Calculated properties

According to HSE06 hybrid DFT, Mo substituting for Sn in Au5Sn (space group R32) (1 in 4) (remark: doubtful: it includes the strain energy of another functional's geometry) has a ΔE_sub of 2.4 eV.
At the HSE06+D3(BJ) level, an ultrathin sheet of ordered Sb₂S₁.₅Te₁.₅ (space group P2/m, no. 10) (1-layer) shows a computed minimum vertical band gap of 0.542 eV.
According to BEEF-vdW, the (001) surface of Li2AuSn2 (space group I41/amd) (14.7 Å film) (remark: doubtful: it includes the strain energy of another functional's geometry) has a surface formation energy of 0.9 J/m2.
At the MS-B86bl level, the Sb_Si defect in SiBi₃S₆ (space group Cmc2₁, no. 36) (1 out of 4) shows a mean density of states in a window of roughly ±0.4 eV centred on E_F of 0.086 states/eV per atom.
According to HSE06 hybrid DFT, the (0 1 0) face of ordered Mg₀.₄Zn₀.₆S₀.₈Se₀.₂ (space group Cm, no. 8) (7.8-Å-thick slab) has a computed band gap of 3.8 eV.
At the HSEsol level, the (1 1 0) face of Ni₅Ge (space group Cmme, no. 67) (6.0-Å-thick slab) shows a computed band gap of 0.0 eV.
At the rVV10 level, a sheet of MnS6F2 (space group C2/m) (2 layers) (remark: not the ground state) shows an energy of cleavage of 0.5 J/m2.
At the DFT (PBEsol) level, the (1 0 1) face of FeSn₄ (space group P4/mcc, no. 124) (8.5-Å-thick slab) shows a mean density of states in a window of roughly ±0.2 eV centred on E_F of 0.679 states/eV per atom, a spin polarization near E_F of -15.80 % and a maximum atom-resolved spin moment of 1.704 Bohr magnetons.
According to r2SCAN meta-GGA, the neutral V_Ca defect in a sheet of CaPS₃ (40-atom supercell, referenced to the pure elements) has a ΔE_f of 7.4 eV.
According to OFR2, Pb₇GaSn (space group P312, no. 149) has a ΔE_f of 0.0 eV atom⁻¹.
According to AM05, Al₂Ga₃Sb₃Se₃ (space group Pmm2, no. 25) (remark: doubtful: it includes the strain energy of another functional's geometry) has a mixing energy relative to Al₅Sb₃Se₃ and Ga₅Sb₃Se₃ in the Pmm2 structure of 19.31 meV/atom.
At the r2SCAN meta-GGA level, La₂AgSi (space group P2₁/m, no. 11) shows an a of 6.290 Å, a b lattice parameter of 4.484 Å and a lattice constant c of 8.478 Å.